{"formula": "CaPd4Sn2", "sg": "I4/mcm, #140", "case": "(101) surface, d_slab = 14.5 Å", "xc": "PBEsol", "calculated band gap [eV]": 0.00}
{"formula": "U2N3", "sg": "P-3m1", "case": "(10-11) surface, 8.3 Å film", "xc": "LDA", "calculated band gap [eV]": 0.00}